DFT results

baddeleyite-type hafnium oxide, As(O) center, O site type: 3 × Hf at mean 2.08 Å, spin polarization 1 μB at q = 0 and 0 μB at q = -1; r²SCAN + one-dimensional multiphonon theory with HSE06 coupling (remark: one charge is never the lowest (negative U); the host also self-traps holes; from an extrapolated curve; other routes probably dominate; such values missed their lab check badly, and real capture can be far faster); σp (direct multiphonon, 300 K, q = -1) 6.1e-24 cm²
gas-phase dissociation GaH3(PMe3)⁻ (in loosely held pieces) → GaH2(PMe3) + H⁻; ωB97M-V//ωB97X-D3(BJ) (remark: not checked against measurements; the ion is at best metastable; a dipole-bound anion wouldn't show in this basis); dissociation energy (T = 0 K) 2.27 eV